Computed values

| crystal | space group | system | functional | remark | result |
|---|---|---|---|---|---|
| Ag2FeF6 (silver iron fluoride) | C2/m | (110) slab, Ag termination above 2 F | r²SCAN | - | average surface stress (fxx + fyy)/2 (positive in tension) -0.2 N/m |
| GdBiO4 | C2/c | - | r²SCAN | - | calculated E_gap 1.2 eV |
| TaNbC2 (tantalum niobium carbide) | R-3m | - | r²SCAN | - | shortest Ta–C distance 2.22 Å; shortest Nb–C distance 2.25 Å |
| ErBi2O4Cl | P4/mmm | Sn on Bi's site, in the growth that favours it most | r2SCAN with HSE06 band edges | - | formation energy ΔEf with the Fermi level at the center of the bandgap 1.20 eV |
| SrCaF4 (strontium calcium fluoride) | R-3m | Ca(i) defect | r2SCAN with HSE06 band edges | further charges may be stable | emission bandwidth at 300 K for hole capture by a center of charge +1 0.58 eV |
| Ti6Ga2C (titanium gallium carbide) | Fm-3m | (111) slab, Ti3Ga termination above C | r²SCAN | - | average surface stress (fxx + fyy)/2 (positive in tension) 1.8 N/m |
| CuAl3As2Se2 | P-4m2 | Cu vacancy, in the growth that favours it most | r2SCAN with HSE06 band edges | - | defect formation energy of the 0 charge state for EF at the valence band edge 0.90 eV; defect formation energy of the -1 charge state for EF at the valence band edge 1.04 eV |
| Pd2CrO6 | P-1 | (01-1) surface, ending in 3 O over Pd2Cr, from the bulk band edges | HSE | - | ionization potential (IP) 8.8 eV |
| (001)-oriented barium metatantalate surface | Pmma | 2 O termination above Ta2O2, from the bulk band edges | HSE | - | EA 3.4 eV |
| (102)-oriented MnFe(BO3)2 surface | P-1 | O termination above O and MnFeB2O2, from the bulk band edges | HSE | - | ionization potential (IP) 7.5 eV |
| Zr8N5 (zirconium nitride) | P-4m2 | (100) slab, Zr4N3 termination above Zr4N2 and, on the other side, Zr4N2 termination above Zr4N3 | r²SCAN | - | average surface energy of the two slab faces 1.66 J m⁻²; mean tensile surface stress averaged over in-plane directions 3.7 N/m |
| La4Cu3MoO12 (lanthanum copper molybdenum oxide) | P2_1/m | (011) slab, O termination above 2 O and La2MoO | r²SCAN | - | surface energy 0.9 J m⁻² |
| YSc5N6 | C2/m | (111) surface, ending in YScN2 over Sc2N2, from the bulk band edges | HSE | - | ionization potential (IP) 3.5 eV |
| m-hafnium oxide | - | Ta(Hf)-Ca(Hf) complex | r²SCAN | the host may rearrange around Ca_Hf–Ta_Hf(+1); the host may rearrange around Ca_Hf(0) | association energy (energy cost of separating the pair) for Ca(Hf)^× + Ta(Hf)^• ⇌ (Ca(Hf)-Ta(Hf))^• 0.12 eV |
| SrCaSi (strontium calcium silicide) | Pnma | Eu(Ca) defect | r2SCAN with HSE06 band edges | - | ZPL energy for electron capture by the +1 charge state 0.66 eV; lattice reorganization energy λ (e⁻ capture, initial q = +1) 0.08 eV; PL peak position for radiative electron capture by the +1 charge state 0.57 eV; emission linewidth at 300 K for electron capture by the +1 charge state 0.15 eV |
| Ba2AgSi3 | Fddd | (011) surface, ending in Ag over Si | r²SCAN | - | E_vac − EF 2.7 eV |
| Tm3Ni6Al2 | Im-3m | (100) surface, ending in Tm4Ni4 over 4 Ni | r²SCAN | - | E_vac − EF 3.2 eV |
| Nb6InSb (niobium indium antimonide) | Pm-3 | (100) slab, Nb2Sb termination above Nb | r²SCAN | - | E_vac − EF 4.0 eV |
| MgZn4Se5 (magnesium zinc selenide) | P3m1 | (11-20) slab, MgZn4Se5 termination above MgZn4Se5, from the bulk band edges | r²SCAN | - | EA 3.9 eV |
| HfTiN | Cmmm | (110) surface, ending in Hf over N | r²SCAN | - | E_vac − EF 4.0 eV |
| SrSi2B2O8 | Pnma | (100) surface, ending in O (out of 3 O) over 2 B, 2 O (out of 3 O), 2 O, Sr, 2 O, 2 Si, O, O, 2 Si, 2 O, Sr, 2 O and 3 O, from the bulk band edges | r²SCAN | - | ionization potential (IP) 7.1 eV |
| rhombohedral gallium fluoride | - | Cu(i) defect | r2SCAN with HSE06 band edges | further charges may be stable | unpaired-spin count for q = +3 2; unpaired-spin count for q = +2 1; unpaired-spin count for q = +1 0.00; unpaired-spin count for q = 0 1 |
| NbV2Te6 (niobium vanadium telluride) | C2/m | - | r2SCAN+rVV10 | - | energy per unit area required to peel a layer from the bulk 24.9 meV/Å^2; exfoliation energy 99 meV/atom; Fermi-level DOS of the isolated layer 0.37 per eV per atom; monolayer work function 5.05 eV; overall nucleus-to-nucleus thickness of the 2D sheet 3.74 Å |
| (100)-oriented C7H9Cl4Hg2NO surface | P-1 | H termination above Cl, O, H, Cl, C, H and HgC3H3, from the bulk band edges | HSE | - | ionization potential (IP) 8.0 eV |
| silicon diselenide | P2_1/c | Si(i) defect | r2SCAN+rVV10 with HSE06 band edges | - | ZPL energy for electron capture by the +1 charge state 2.16 eV; lattice reorganization energy λ (e⁻ capture, initial q = +1) 0.38 eV; average phonon energy for electron capture in charge state +1 24 meV; lower bound on the Huang–Rhys factor S for electron capture in charge state +1 15.5; classical barrier height Eb for radiationless electron capture at defect charge +1 2.12 eV; PL peak position for radiative electron capture by the +1 charge state 1.79 eV |
| Y3Mg5 intermetallic | Cmmm | (110) slab, 2 Mg termination above YMg and, on the other side, YMg termination above YMg and YMg | r²SCAN | - | average surface energy of the two slab faces 1.02 J m⁻²; mean tensile surface stress averaged over in-plane directions 0.2 N/m |
| Hf2CuSi4 | Cmcm | (110) surface, ending in Hf over Si, Si and Cu | r²SCAN | - | average surface stress (fxx + fyy)/2 (positive in tension) 1.0 N/m |
| Sc3InS6 (scandium indium sulfide) | R3 | S(i) defect | r2SCAN with HSE06 band edges | further charges may be stable | trap level Et − Ev (4+/3+) 0.46 eV; trap depth Ec − Et (4+/3+) 1.95 eV; trap level Et − Ev (3+/2+) 0.56 eV; trap depth Ec − Et (3+/2+) 1.85 eV; trap level Et − Ev (2+/0) 0.61 eV; trap depth Ec − Et (2+/0) 1.80 eV |
| Zr3Ti2Ga3 | P63/mcm | (10-11) surface, ending in 2 Zr over TiGa | r²SCAN | - | E_vac − EF 3.4 eV |
| RbHg2NpBr8 (rubidium mercury neptunium bromide) | P-1 | - | r2SCAN+rVV10 | - | on-site magnetic moment m_Np 3.75 μ_B |
| W2C | Pbcn | (010) surface, ending in W2C over W2C | r²SCAN | - | average surface stress (fxx + fyy)/2 (positive in tension) 1.2 N/m |
| ZnMn3O7 (zinc manganese oxide) | R-3 | (10-14) slab, O termination above O and Mn, from the bulk band edges | HSE | - | EA 5.5 eV |